Computed values

PBEsol+SOC gives CoTiS2 [P-31m] (remark: doubtful: it includes the strain energy of another functional's geometry) a formation energy referenced to the P63/mmc phases of TiS and CoS of 137.6 meV per atom.
WC predicts that CoTi2S3 [P6322] (remark: not the ground state; doubtful: it includes the strain energy of another functional's geometry) has a formation energy referenced to the P63/mmc phases of TiS and CoS of 127.3 meV per atom.